DFT results

Q: What does WC give for Ruddlesden-Popper Sr₃Fe₂O₆ (+3% [001]/[110] shear strain) (remark: not the ground state)?
A: The calculated band gap Eg is 0.0 eV.

Task: estimate the DFT-PBEsol result for Ba2Pt2Zn (R-3m).
Answer: E_form -0.6 eV/atom